DFT results

## Si(100)-(2×1) with coadsorbed OH and H (one pair per dimer, all OH along one edge of the dimer row), band of the Si-O stretch of OH bonded to Si (2 modes per cell) at the reacting site before the step O-H* + HfCl4 → O-HfCl3* + HCl, 1.2 nm² cell
rev-vdW-DF2 results
intensity-weighted centroid of the harmonic frequencies: 783 1/cm

## α-cristobalite SiO<sub>2</sub>(101) surface with 4.9 single silanol groups per nm², band of the O-H stretch of OH bonded to Si (one mode per cell) at the reacting site after the step O-H* + SiMe3Cl → O-SiMe2Cl* + CH4, 1.6 nm² cell
PBEsol results
remark: such values missed their lab check in r2SCAN+rVV10; the product may have lower forms
vibrational frequency in the harmonic approximation: 3648 1/cm